Computed values

Q: What does HSE give for orthorhombic Cs₂PbO₃ (space group Cmcm)?
A: The electronic permittivity is 3.49, the lowest optical vibration at Γ is -20 cm⁻¹ and the highest vibration at Γ, with the longitudinal shift is 616 cm⁻¹.

Task: estimate the r²SCAN result for trigonal Li₃LaAs₂ (space group P-3m1).
Answer: formation energy -1.2 eV/atom

Task: estimate the GGA-PBEsol result for Heusler Ni₂TiAl.
Answer: magnetic moment 0.0 μB/atom

Q: What does r²SCAN give for CaPtSi (space group P213)?
A: The volume is 21 Å³/atom.

Task: estimate the r2SCAN+rVV10 with independent particles and r2SCAN+rVV10's gap, at 2000 nm result for rhombohedral Ca₂BiCl (space group R-3m) (gap: own, wavelength: 2000, thickness: 500).
Answer: refractive index at 2000 nm, if that lies below the direct gap 2.77 and birefringence at 2000 nm, if that lies below the direct gap 0.084

Q: What does r²SCAN give for tetragonal RbSrAs (space group P4/nmm)?
A: The volume is 40 Å³/atom.

Task: estimate the PBEsol, Reuss's bound at 300 K result for cubic TiAl₃.
Answer: Reuss bulk modulus at 300 K by PBEsol 107 GPa
In the lab, TiAl3 (tI8, I4/mmm) shows a bulk modulus of 105.6 GPa (polycrystal, average of single-crystal constants).

Q: What does GGA-PBEsol give for A15 Mo₃Pt?
A: The magnetic moment is 0.0 μB/atom.

Q: What does anisotropic Eliashberg theory in PBEsol give for A15 Nb3Sn (space group Pm-3n)?
A: The superconducting temperature by anisotropic Eliashberg theory is 32.1 K.
When it is measured, the superconducting temperature is 18.5 K (β-tungsten).

Q: What does r²SCAN give for tetragonal BaZnIn₃ (space group I4mm)?
A: The shear modulus is 25 GPa and the Young's modulus is 62 GPa.

Q: What does r2SCAN+rVV10 give for rhombohedral Ca₂SbCl (space group R-3m)?
A: The static dielectric constant is 18.

Task: estimate the GGA-PBEsol result for L21 Ni₂ZrAl.
Answer: magnetic moment 0.0 μB/atom

Task: estimate the DD-r2SCANH with spin-orbit coupling result for orthorhombic RbCu₂TaTe₄ (space group Ama2).
Answer: excess of the least direct gap over the band gap by DD-r2SCANH 0.07 eV

Q: What does r2SCAN+D4 give for tetragonal YOI (space group P4/nmm)?
A: The magnetic moment is 0.0 μB/atom.

Task: estimate the r²SCAN result for hexagonal Mg₃Zn (space group P6₃/mmc).
Answer: magnetic moment 0.0 μB/atom

Task: estimate the anisotropic Eliashberg theory in r2SCAN result for tetragonal BaPtIn₃ (space group I4mm).
Answer: superconducting temperature by anisotropic Eliashberg theory in r2SCAN 0.4 K

Q: What does r²SCAN give for NaAgCdS2 (space group P3m1)?
A: The volume is 22 Å³/atom.

Task: estimate the r²SCAN result for tetragonal SrZnIn₃ (space group I4mm).
Answer: bulk modulus 47 GPa

Q: What does GGA-PBE give for orthorhombic CeCoSi₂ (space group Cmcm)?
A: The volume is 17 Å³/atom.

Q: What does r²SCAN give for RbLuO2 (space group R-3m)?
A: The electron effective mass is 0.56 m_e.

Q: What does PBE0 give for cubic Cs₃AlF₆ (space group Fm-3m)?
A: The calculated least direct gap is 9.20 eV and the density is 4.41 g/cm³.

Q: What does isotropic Eliashberg theory in PBEsol give for gamma TiAl?
A: The superconducting temperature by isotropic Eliashberg theory is 0.6 K.

Task: estimate the HSE result for stannite-type Cu₂MgSnS₄.
Answer: calculated band gap 1.5 eV
As measured, Cu2MgSnS4 (I-42m) has a band gap of 1.6 eV.

Task: estimate the r²SCAN result for D019 La₃Al.
Answer: formation energy -0.3 eV/atom